Simulation summary

| Crystal | Space group | System | Functional | Remark | Result |
|---|---|---|---|---|---|
| AlN | P6_3mc | ordered alloy with Y on 1 of 4 Al sites, WZ structure, P3m1 Al3YN4 cell, charge state q = 0, Y substituted on whole (0001) planes | PBEsol | a plane has slipped, so the cell is no longer wurtzite | mean a-axis lattice parameter in terms of the host cell 3.207 Å; mean c lattice constant per host cell 5.258 Å |
| Mo | Im-3m | ordered alloy with Re on 1 of 16 Mo sites, neutral Mo15Re cell of symmetry Pm-3m | r2SCAN | - | mean a-axis lattice parameter in terms of the host cell 3.147 Å |